Calculated properties

formula  symmetry  case  theory  remark  result
Sc2MoGa5  I4mm  -  DFT-PBEsol  -  D(E) averaged from about 0.2 eV below to about 0.2 eV above E_F 0.427 states/eV per atom; G_VRH 43.96 GPa; VRH-averaged elastic modulus E 116.7 GPa; elastic constant C11 143.5 GPa; elastic constant C12 108.7 GPa; elastic constant C13 79.98 GPa
Ba₂PdO₄  Cmmm, orthorhombic  -  MACE-MPA-0 (machine-learned potential)  -  bulk modulus B_0 70 GPa
TaMn4Pt  F-43m  -  PET-OMat-S (machine-learned potential)  -  polycrystalline longitudinal sound velocity 5.196 km s⁻¹; v_t (polycrystal) 2.769 km s⁻¹; elastic-constant Debye temperature T_D 394.1 K
In4AsP3  Pm-3m  -1% uniaxial strain along [110]  GFN1-xTB (tight binding)  without LO-TO splitting  maximum zone-center phonon frequency (no LO-TO splitting) 279 cm⁻¹